DFT results

Formula, Space group, Theory, Minimum optical phonon frequency ω_min at the Γ point (imaginary modes negative) [cm⁻¹]
V2NbTa2C5, I4/mmm, DFT (PBEsol), 101.3